| Formula | Space group | Case | Functional | Remark | Result | experiment |
|---|---|---|---|---|---|---|
| CuTa$_{3}$ | #223 | - | r2SCAN | - | density of states within about 0.4 eV of the Fermi level 1.100 states/eV per atom | - |
| Ti3Al | P63/mmc | (10-10) surface, 14.8 Å film | rVV10 | - | work function 3.71 eV | - |
| CuInPd$_{4}$ | #12 | Cu$_{Pd}^{0}$ defect (next to 2 Cu, 3 In and 7 Pd), 36-atom cell | LDA | - | density of states within about 0.4 eV of the Fermi level 0.504 states/eV per atom | - |
| α-Cu$_{4}$Ti | - | Mg$_{Ti}$ defect, 1 in 6 | PBEsol | doubtful: it relaxed to a cell whose proportions differ from the given one's by over 8% | substitution energy 0.07 eV | - |
| Ca4PbTe5 | I4/mmm | (001) surface, 15.8 Å film | r2SCAN+rVV10 | - | electron affinity 2.88 eV | - |
| AgPt$_{6}$Zr | #123 | - | r2SCAN | - | lattice constant a 4.007 Å; lattice constant c 7.963 Å; density 17.79 g/cm³; mean distance to the nearest neighbour 2.818 Å; mean distance from Ag to its 12 nearest neighbours 2.835 Å | - |
| hR24-B$_{3}$W | - | substitutional vanadium on the W site, 12.5% V | LDA | - | density of states within about 0.4 eV of the Fermi level 0.096 states/eV per atom | - |
| Ir$_{3}$Zn | #139 | - | PBEsol | - | bulk modulus 309 GPa | - |
| O$_{2}$Zr | #12 | - | HSE06 | - | theoretical band gap 6.09 eV | O2Zr (phase not stated): band gap = 5.8 eV |
| AgAu$_{8}$Cu$_{6}$ | #148 | - | PET-MAD-S 1.6 (machine-learned potential) | - | bulk modulus 114 GPa | - |
| hexagonal SZn | - | Ta$_{Zn}$ defect, 1 in 18 | revM11 | doubtful | theoretical widest gap near the Fermi level 4.556 eV; theoretical gap between filled and empty levels 4.556 eV | undoped SZn (2H, P63mc): band gap = 3.91 eV (2 K, gap at Gamma) |
| Mn$_{3}$Pt | #221 | - | CHGNet 0.3.0 (machine-learned potential) | - | volume 12.1 Å³/atom | - |
| B$_{2}$CoFeLa | #119 | - | PBEsol | - | elastic constant C33 197.8 GPa; elastic constant C44 52.30 GPa; Poisson's ratio (Hill average) 0.268; longitudinal speed of sound in a polycrystal 5.929 km/s; transverse speed of sound in a polycrystal 3.337 km/s; elastic Debye temperature 469.7 K | - |
| CN$_{2}$Nb$_{2}$V | #156 | Vac$_{V}^{0}$ defect (next to 6 N), 48-atom cell | PBEsol | - | density of states within about 0.4 eV of the Fermi level 0.455 states/eV per atom; spin polarisation near the Fermi level 7.03 %; net spin moment of the cell 1.308 μB; largest spin moment on one atom 0.367 μB | - |
| ordered Sc$_{0.25}$In$_{0.25}$Al$_{0.5}$N | #12 | (0 1 0) surface plane, 6.1 Å film | TM | doubtful: it includes the strain energy of another functional's geometry | surface energy 2.35 J/m2 | - |
| Mn3Ge | Fm-3m | - | r2SCAN | doubtful: the cells may be in different spin or electronic states, so their differences needn't come from the stated change | density of states within about 0.4 eV of the Fermi level 0.582 states/eV per atom; spin polarisation near the Fermi level 33.44 %; largest spin moment on one atom 3.316 μB | Mn3Ge (hexagonal, P63/mmc): ordered moment = 2 μB (for Mn, neutron diffraction) |
| CdI$_{2}$ | - | Hg$_{Cd}$ defect in a sheet, 1 in 12 | rev-vdW-DF2 | - | electron affinity 4.64 eV | - |
| Heusler AlMn$_{2}$V | #225 | - | PBEsol | doubtful | lattice constant a 5.759 Å; density 6.532 g/cm³; mean distance to the nearest neighbour 2.494 Å; mean distance from V to its 8 nearest neighbours 2.494 Å | a = 5.874 Å (L21, 298 K) |
| Au2Ag | Pnma | (100) surface, 11.6 Å film | LDA | - | density of states within about 0.2 eV of the Fermi level 0.326 states/eV per atom | - |
| Co$_{3}$Cr | #221 | - | LDA | - | density of states within about 0.4 eV of the Fermi level 1.462 states/eV per atom; spin polarisation near the Fermi level 14.73 %; largest spin moment on one atom 0.569 μB | - |
| AuIn$_{2}$Pd$_{2}$ | #127 | (1 0 0) surface plane, 11.1 Å film | WC | - | work function 4.21 eV | - |
| antifluorite Mg$_{2}$Si | - | Cl$_{Si}$ defect, 1 in 16 | SCAN | - | theoretical gap between filled and empty levels 0.000 eV | - |
| C$_{2}$MoU | #62 | W$_{Mo}$ defect, 25% W | r2SCAN | - | lattice constant a 5.627 Å; lattice constant b 3.220 Å; lattice constant c 11.03 Å; mean distance from the doped site to its 5 nearest neighbours 2.158 Å; change in volume per atom 0.025 % | - |
| AlAu$_{4}$Ba$_{2}$Ge$_{3}$ | #115 | Sr$_{Ba}$ defect, 25% Sr | PBEsol | - | density of states within about 0.4 eV of the Fermi level 0.430 states/eV per atom | - |
| Mo$_{6}$TaW$_{5}$ | #71 | - | EAM (force field) | - | shear modulus (Hill average) 129.1 GPa; Young's modulus (Hill average) 336.2 GPa; Poisson's ratio (Hill average) 0.302; longitudinal speed of sound in a polycrystal 5.604 km/s; transverse speed of sound in a polycrystal 2.987 km/s; elastic Debye temperature 394.1 K | - |
| AgCa$_{2}$In | - | slab model of the (100) surface, about 10 Å thick ({110} on the underlying cubic axes), with Sr for the outermost Ca | PBEsol | - | theoretical band gap 0.00 eV | - |
| GaLiO$_{4}$Zn$_{2}$ | #121 | Li$_{Zn}^{0}$ defect, 32-atom cell | r2SCAN | doubtful: the moment doesn't fit the electron count, so bands are partly filled on this k-mesh | net spin moment of the cell 0.545 μB; largest spin moment on one atom 0.071 μB | - |
| B$_{8}$Ir$_{3}$Pt | #42 | - | r2SCAN | - | mean distance from Pt to its 8 nearest neighbours 2.238 Å | - |
| Sr2TiPd3As4 | P-4m2 | neutral Pd-on-Ti antisite, 40-atom cell, from the pure elements | r2SCAN+rVV10 | - | formation energy 0.66 eV | - |
| Mo$_{6}$Ti | #69 | - | MACE-MPA-0 (machine-learned potential) | - | formation energy -0.04 eV/atom | - |
| inverse perovskite Ca₃TlN | - | neutral Caᵢ center, 40-atom cell | HSE06 | - | density of states within about 0.4 eV of the Fermi level 0.524 states/eV per atom | - |
| FeIrRuSi | #216 | (1 1 0) surface plane, 4.2 Å film | r2SCAN+rVV10 | - | magnetic moment 1.12 μB/atom | - |